First-principles data

LiAlS<sub>2</sub> (lithium aluminum disulfide) (No. 115) was studied in PET-OMAD-S (machine-learned potential), where its formation energy per atom equals -1.27 eV per atom.

SrCaAu<sub>2</sub> intermetallic (No. 38) was studied in DFT-HSE06 (remark: doubtful: it includes the strain energy of another functional's geometry), where its formation energy per atom equals -0.72 eV per atom.

Within DFT-HSE06, AsGaGe (No. 166) is found to have a formation energy per atom of -0.22 eV per atom.

NaLiH6PtO6 (P3) was studied in DFT-PBEsol (remark: doubtful: it includes the strain energy of another functional's geometry), where its formation energy per atom equals -1.17 eV per atom.